Calculations on the V_O–Al_Si center in sinoite (disilicon dinitride oxide) (charge -1, C1 symmetry, local vibrational mode: the 2nd highest of 2, mostly of atoms other than the defect's Al, in a phonon gap) with PBEsol at r2SCAN's lattice (remark: its lab check passed, but had no case like this) yield a harmonic vibrational frequency of 844 cm-1. With HISS, we obtain for O vacancy in amorphous Ga–Zn–O with a cation ratio Ga:Zn of 1:5 (remark: a learned potential made the glass; not checked against measurements) a standard deviation over samples of the +2/0 transition level, between each charge's most stable site of 0.24 eV. Calculations on wurtzite-structure ZnO containing 16.7 at.% sodium and 16.7 at.% yttrium relative to total cations (stress-free, Zn32Na8Y8O48 SQS supercell, one configuration, monodomain) with HSE06 (remark: not checked against measurements) yield a piezoelectric stress constant e31 of -0.39 C/m², a piezoelectric stress constant e15 of -0.33 C/m² and an e31,f of -1.99 C/m². With LAK with a full core hole on r2SCAN geometries, we obtain for an O atom (neighbours Ga at 1.94 Å (which has 6 O), Ga at 1.97 Å (5 O), In at 2.06 Å (5 O); 2.81 Å from the defect) at an O vacancy (charge 0; the missing O was bonded to 2 In and 1 Ga; nearest metals In at 2.2 Å, In at 2.3 Å, Ga at 2.9 Å, In at 3.0 Å and Zn at 3.4 Å) in amorphous InGaZnO_x (In/Ga/Zn molar ratio 2/3/1) (smeared by 1 eV, energy axis anchored to the peak position measured for ZnO) (remark: such values missed their lab check; a learned potential made the glass; it may ionize in a larger cell) a rising-edge energy at 0.25 Mb in the O K-edge absorption spectrum of 530.56 eV, an O K-edge absorption centroid position in the 528–548 eV window of 538.81 eV, a position of the 1st of 3 absorption peaks at the O K edge of 531.2 eV, an absorption peak position E_peak at the O K edge (peak 2 of 3) of 534.8 eV and an energy of the 3rd of 3 absorption maxima at the oxygen K edge of 540.5 eV.